Q: What does rSCAN give for Bi2Sn3Sb6 [R3m]?
A: The density of electronic states g(E) within roughly 0.4 eV on either side of the Fermi level is 0.362 states/eV per atom.